crystal & space group & functional & result \\
\hline
TaRh2Ir8 & C2/m & r2SCAN & maximum ρλ over the transport axes 9.74 ×10⁻¹⁶ Ω m² \\
orthorhombic Ba$_3$Ag$_4$Ga$_4$ & Immm & r2SCAN & maximum ρλ over the transport axes 33.9 ×10⁻¹⁶ Ω m² \\
tetragonal Ca$_2$Zn$_3$Al$_5$ & P$\bar{4}$m2 & r2SCAN & maximum ρλ over the transport axes 51.0 ×10⁻¹⁶ Ω m² \\
LaYPt2Ge4 & Immm & r2SCAN & maximum ρλ over the transport axes 39.6 ×10⁻¹⁶ Ω m² \\
hexagonal Hf$_6$BBi$_2$ & P$\bar{6}$2m & r2SCAN & maximum ρλ over the transport axes 151 ×10⁻¹⁶ Ω m² \\
rhombohedral AgZn$_6$Ga & R$\bar{3}$ & r2SCAN & maximum ρλ over the transport axes 12.5 ×10⁻¹⁶ Ω m² \\
orthorhombic Ag$_3$Al$_5$ & Amm2 & r2SCAN & maximum ρλ over the transport axes 13.4 ×10⁻¹⁶ Ω m² \\
orthorhombic Sc$_8$Co$_2$Ag & Imm2 & r2SCAN & maximum ρλ over the transport axes 106 ×10⁻¹⁶ Ω m² \\
Pt9In2Sb & P4/mmm & r2SCAN & maximum ρλ over the transport axes 24.9 ×10⁻¹⁶ Ω m² \\
triclinic Au$_2$GeBi$_2$ & P$\bar{1}$ & r2SCAN & maximum ρλ over the transport axes 23.9 ×10⁻¹⁶ Ω m² \\
orthorhombic ScPd$_3$Au$_4$ & Immm & r2SCAN & maximum ρλ over the transport axes 21.1 ×10⁻¹⁶ Ω m² \\
Fe2NiCu & P4mm & r2SCAN & maximum ρλ over the transport axes 11.1 ×10⁻¹⁶ Ω m²; current spin polarisation P 64 % \\